DFT-HSE06 gives S3Sn5Te2 (space group C2/m, #12) (in the Pb5S3Te2 lattice) a theoretical E_gap of 0.21 eV.